Task: estimate the r2SCAN+rVV10 result for zeta′-SnAu5 (pressurized to 20 GPa).
Answer: density of states N(E) averaged over approximately EF ± 0.2 eV 0.233 states/eV per atom

Q: What does r2SCAN+rVV10 give for Th3S3H3IBr2 (space group #8)?
A: The volume is 23.9 Å3/atom.

Task: estimate the PBEsol+D3(BJ) result for ordered In0.5Ga0.5Te0.25Se0.25S0.5 (space group #8).
Answer: electron band mass 0.13 m0

Task: estimate the DFT-LDA result for Ru2Si (space group #225) (pressurized to 4 GPa).
Answer: density of states N(E) averaged over approximately EF ± 0.2 eV 1.038 states/eV per atom and mean carrier speed at the Fermi energy 5.213 10⁵ m/s

Q: What does GGA-PBEsol give for Sc3Ir2Ag (space group P4/mmm)?
A: The bulk modulus K is 134 GPa.

Q: What does r²SCAN give for BiRuSe (space group #14)?
A: The mean Bi-site bond distance (CN = 4) is 2.776 Å.

Q: What does r2SCAN+rVV10 give for Co2CrS4 (space group P-42m) (remark: doubtful; without LO-TO splitting)?
A: The maximum zone-center phonon frequency (no LO-TO splitting) is 495 cm⁻¹.

Task: estimate the optB88-vdW result for Sc2AsTe (space group #194) (under biaxial strain of -3% in the (0001) plane).
Answer: lowest optical phonon frequency at Γ (imaginary shown as negative) 83.17 cm⁻¹